Computed values

- monoclinic V5RbSe8 (space group C2/m): DFT (r2SCAN) log moment slope with log volume 0.26, hydrostatic bulk modulus 52.3 GPa
- tetragonal Sn4Ir3RhCa2 (space group P-4m2): DFT (r2SCAN) unscreened plasma energy of free electrons 3.59 eV, least unscreened plasma energy over polarisations 2.29 eV, lowest plasmon 13.94 eV, plasmonic quality −ε1/ε2 at 633 nm 0.44, sunlight absorbed by an opaque piece 39 %, daylight through a 10 nm film 32 %
- hexagonal AlGaPt2Ti2 (space group P-6m2): DFT (r2SCAN) (remark: metallic, and in good metals electrons carry most of the heat) bulk over shear modulus 2.78, longitudinal sound speed 4.90 km/s, transverse sound speed 2.42 km/s, mean sound speed 2.71 km/s, Debye temperature 325 K, minimum lattice thermal conductivity 0.88 W/(m K)
- Mg6CrN5 (space group P63/mcm): DFT (r2SCAN) (remark: elastically unstable) elastic constant (C11) 188 GPa, elastic constant (C12) 108 GPa, elastic constant (C13) 35.6 GPa, elastic constant (C33) 240 GPa, elastic constant (C44) -24.6 GPa